Simulation summary

CoPtNiSi3 (space group Pmm2), -1% (100) biaxial strain | PET-OMat-S (machine-learned potential) (remark: doubtful: it relaxed to a cell whose proportions differ from the given one's by over 8%) | average volume per atom 13.8 Å³ per atom
W3Si2 (space group P4/mbm), -2% biaxial strain in the (001) plane | GGA-PBEsol | average volume per atom 14.0 Å³ per atom
ReMoVSe5Te (space group Cm) | HSE06+D3 | average volume per atom 20.8 Å³ per atom
Sr2CaSnO (space group P4/mmm) | HSE | average volume per atom 25.8 Å³ per atom